Computed values

Within Stillinger-Weber (force field), ordered Hg0.8Cd0.2Se0.2Te0.8 (space group R3m, No. 160) is found to have a lowest q = 0 optical phonon frequency ν_opt (minus sign if imaginary) of 23.51 cm⁻¹.

Zr2CSb (space group P63/mmc, No. 194) was studied in LAK, where its formation enthalpy equals -0.81 eV/atom.

Within HSE06, BeCd2ZnS4 (space group R3m, No. 160) (ε_[11-20] = -2.4%, uniaxial) is found to have a calculated band gap Eg of 2.49 eV.

Within HISS, InGa2AsSb2 (space group P3m1, No. 156) (-4.5% biaxial strain in (10-10), no Poisson relaxation) is found to have a D(E) averaged from about 0.2 eV below to about 0.2 eV above EF of 0.022 states/eV per atom, an E_strained − E_unstrained of 57.45 meV per atom and a mean in-plane normal stress in the tension-positive convention of -7.949 GPa.

Within r²SCAN+D3(BJ)-ATM, BaCu2TiTe3Se (space group P1, No. 1) is found to have an atomic volume of 29.7 Å³/atom.

GaAlPSb (space group I212121) was studied in LDA, where its atomic volume equals 23.8 Å³/atom.

Sn2TiS3Se3 (space group P3m1) was studied in HSE06+D3(BJ), where its calculated band gap Eg equals 1.05 eV.

ordered Hg0.5Zn0.5SnAs2 (space group I-4, No. 82) was studied in r2SCAN (remark: without LO-TO splitting), where its top zone-centre optical mode equals 232 cm⁻¹.

Within PET-MAD-S 1.6 (machine-learned potential), LaPd2PtAuAg (space group Cm) is found to have a maximum zone-centre phonon frequency ω_max of the modelled cell of 236.4 cm⁻¹ and a mixing enthalpy with respect to Imm2 LaPd2Pt2Ag and Imm2 LaPd2Au2Ag of 0.103 meV per atom.

KZn2InSe4 (space group I222, No. 23) was studied in r2SCAN, where its CBM effective mass equals 0.24 mₑ.

Within PBEsol, CsScC2S6 (space group R-3, No. 148) is found to have an atomic volume of 25.5 Å³/atom.

Within r2SCAN, ordered Cs0.5Na0.5LiSe (space group P4mm, No. 99) is found to have a formation enthalpy of -1.35 eV/atom.

HfTaCoNi (space group Amm2, No. 38) was studied in SevenNet-0 (machine-learned potential), where its atomic volume equals 15.2 Å³/atom.

Within HISS, TiTaAl6 (space group C2/m, No. 12) is found to have a calculated band gap Eg of 0.00 eV.

Sr3AsP (space group P3m1) was studied in optB88-vdW (remark: doubtful: it relaxed to a cell whose proportions differ from the given one's by over 8%), where its maximum zone-centre phonon frequency ω_max of the modelled cell equals 231.9 cm⁻¹.

Within HSE06, Mg2Hg2S3Se (space group R3m) (remark: without LO-TO splitting) is found to have a top zone-centre optical mode of 365 cm⁻¹.

AgCuZnSiTe4 (space group I-4, No. 82) was studied in PET-OMat-S (machine-learned potential), where its G_Hill equals 20.79 GPa, its Hill Young's modulus EH equals 53.94 GPa, its stiffness matrix element C11 equals 62.66 GPa, its stiffness matrix element C12 equals 32.72 GPa, its stiffness matrix element C13 equals 36.52 GPa and its stiffness matrix element C33 equals 63.01 GPa.

MgScRh (space group P-62m, No. 189) was studied in HSE06, where its calculated band gap Eg equals 0.00 eV.

Within rVV10, Mo2S2SeTe (space group P3m1) is found to have a formation enthalpy of -0.44 eV/atom.

Within PBEsol, LaAuO (space group P4/nmm, No. 129) is found to have a G_Hill of 20.66 GPa, a Hill Young's modulus EH of 57.27 GPa, a stiffness matrix element C11 of 128.3 GPa, a stiffness matrix element C12 of 58.70 GPa, a stiffness matrix element C13 of 64.27 GPa and a stiffness matrix element C33 of 124.0 GPa.

Within r2SCAN, Hf4GaC2Se (space group P-6m2, No. 187) is found to have a basal-plane resistivity due to electron-phonon scattering at 300 K of 15.49 μΩ cm, a ρph(300 K) along c of 34.79 μΩ cm, a λ of 0.190 and an electron mean free path at 300 K of 15.38 nm.

VNb3 (space group P4/mmm, No. 123) was studied in MS2, where its atomic volume equals 16.9 Å³/atom.

LaMnFePb2 (space group I-4m2, No. 119) was studied in optB86b-vdW (remark: not the ground state), where its D(E) averaged from about 0.2 eV below to about 0.2 eV above EF equals 1.048 states/eV per atom, its degree of spin polarisation around EF equals -44.66 % and its largest atomic spin magnetic moment equals 3.551 μB.

Within LDA, SrLaAgCu (space group F-43m, No. 216) is found to have a D(E) averaged from about 0.2 eV below to about 0.2 eV above EF of 0.718 states/eV per atom and a mean Fermi velocity ⟨vF⟩ of 4.248 10⁵ m/s.